Calculated properties

| formula | space group | system | theory | remark | result |
|---|---|---|---|---|---|
| diamond cubic Si | Fd-3m | Ga on Si's site next to interstitial Ni, charge 0, spin 1/2, about Cs symmetry, nucleus: Si with 4 Si at 2.34 to 2.46 Å and 1 Ni at 2.36 Å, 2.36 Å from the atom with the most spin, mean of 2 alike | HSE06 | - | Voronoi atomic spin population ρ -0.003 electrons; s-orbital spin population in the atom's PAW sphere -0.002 electrons; integrated p spin density inside the atomic PAW sphere -0.005 electrons; atomic d spin population ρ_d (PAW sphere) 0.003 electrons |
| hexagonal La2O3 | P-3m1, trigonal | Co_La center, charge -2, spin 1, about C1 symmetry, nucleus: La with 7 O at 2.36 to 2.80 Å, 4.02 Å from the atom with the most spin, mean of 2 alike | r2SCAN on HSE06 geometries | - | Voronoi atomic spin population ρ 0.002 electrons |
| wurtzite GaN | P63mc | Mn on Ga's site next to Si on Ga's site, charge +1, spin 2, about Cs symmetry, nucleus: Mn with 4 N at 1.94 to 2.09 Å, part of the defect and with the most spin | HSE06 | - | Voronoi atomic spin population ρ 3.842 electrons; s-orbital spin population in the atom's PAW sphere 0.027 electrons; integrated p spin density inside the atomic PAW sphere 0.051 electrons; atomic d spin population ρ_d (PAW sphere) 3.671 electrons |
| alpha-Al2O3 | R-3c, rhombohedral | Pd_Al center, charge -1, spin 1, about C3 symmetry, nucleus: O with 4 Al at 1.82 to 2.01 Å, 4.22 Å from the atom with the most spin, mean of 3 alike | r2SCAN on HSE06 geometries | - | Voronoi atomic spin population ρ 0.006 electrons |
| polar orthorhombic HfO2 | Pca2_1, orthorhombic | Ta_Hf-Y_Hf, charge -1, spin 1/2, about C1 symmetry, nucleus: Hf with 7 O at 1.99 to 2.25 Å, 3.93 Å from the atom with the most spin | r2SCAN on HSE06 geometries | the electron may be partly the host's own | Voronoi atomic spin population ρ 0.007 electrons |
| monoclinic ZrO2 | - | Sr_Zr-V_O, charge -1, spin 1/2, on the O site with 3 Zr at a mean 2.09 Å, about C1 symmetry, nucleus: Zr with 6 O at 2.07 to 2.18 Å, with the most spin | PBEsol on HSE06 geometries | - | Voronoi atomic spin population ρ 0.275 electrons |
| wurtzite AlN | - | Zr_Al-H_i, charge -1, spin 1/2, about Cs symmetry, nucleus: Zr with 1 H at 1.85 Å and 5 N at 2.09 to 2.81 Å, part of the defect and with the most spin | DD-PBE0 on HSE06 geometries | - | Voronoi atomic spin population ρ 0.517 electrons |
| 4H-SiC | P63mc | As on Si's site next to Ti on Si's site, 4H polytype, charge 0, spin 1/2, on the hexagonal site of Si and the quasi-cubic site of Si, about Cs symmetry, nucleus: Si with 4 C at 1.85 to 1.91 Å, 2.96 Å from the atom with the most spin, mean of 2 alike | HSE06 | - | Voronoi atomic spin population ρ 0.006 electrons; s-orbital spin population in the atom's PAW sphere 0.001 electrons; integrated p spin density inside the atomic PAW sphere 0.001 electrons; atomic d spin population ρ_d (PAW sphere) 0.001 electrons |
| cubic Y2O3 | - | Al_Y-Zr_Y, charge 0, spin 1/2, on the Y site with 6 O at a mean 2.28 Å and the Y site with 6 O at a mean 2.28 Å, about C1 symmetry, nucleus: Y with 6 O at 2.26 to 2.34 Å, 3.85 Å from the atom with the most spin | PBEsol on HSE06 geometries | - | Voronoi atomic spin population ρ 0.086 electrons |
| zinc-blende GaP | F-43m | Mg on Ga's site next to Mg on Ga's site, charge -1, spin 1/2, about C2v symmetry, nucleus: P with 2 Ga at 2.30 to 2.31 Å and 2 Mg at 2.49 to 2.50 Å, with the most spin | r2SCAN on HSE06 geometries | probably depends on the cell's size | Voronoi atomic spin population ρ 0.250 electrons |
| beta-Si3N4 | P6_3/m, hexagonal | Ge_Si-Hf_Si, charge -1, spin 1/2, about C1 symmetry, nucleus: Hf with 5 N at 2.00 to 2.66 Å, part of the defect and with the most spin | HSE06 | this charge is never the stable one | Voronoi atomic spin population ρ 0.377 electrons; s-orbital spin population in the atom's PAW sphere 0.003 electrons; integrated p spin density inside the atomic PAW sphere 0.008 electrons; atomic d spin population ρ_d (PAW sphere) 0.291 electrons |
| B1 MgO | - | Cr_Mg center, charge +1, spin 3/2, about Oh symmetry, nucleus: Cr with 6 O at 2.02 Å, part of the defect and with the most spin | r2SCAN on HSE06 geometries | - | Voronoi atomic spin population ρ 2.802 electrons |
| Si2N2O | Cmc21 | Mn on Si's site, charge -1, spin 2, about C1 symmetry, nucleus: Mn with 1 O at 1.81 Å and 3 N at 1.87 to 1.96 Å, part of the defect and with the most spin | PBEsol on HSE06 geometries | - | Voronoi atomic spin population ρ 3.479 electrons |
| HfSiO4 | I4_1/amd, tetragonal | Si_Hf-V_Hf, charge -1, spin 1/2, about C1 symmetry, nucleus: Si with 4 O at 1.62 to 1.63 Å, 3.49 Å from the atom with the most spin | PBEsol on HSE06 geometries | - | Voronoi atomic spin population ρ 0.000 electrons |
| ordered Hf0.5Zr0.5O2 | Pc, monoclinic | Zn_Hf center, polar orthorhombic phase, Hf and Zr in alternate (001) planes, charge -1, spin 1/2, about C1 symmetry, nucleus: Zn with 6 O at 2.09 to 2.26 Å, part of the defect, 2.09 Å from the atom with the most spin | PBEsol on HSE06 geometries | this charge is never the stable one | Voronoi atomic spin population ρ 0.007 electrons |
| α-quartz SiO2 | - | Al_Si-Na_i, charge +1, spin 1/2, about C1 symmetry, nucleus: Si with 4 O at 1.59 to 1.68 Å, 1.68 Å from the atom with the most spin | r2SCAN on HSE06 geometries | HSE06, which gave the structure, may spread the hole too far | Voronoi atomic spin population ρ -0.010 electrons |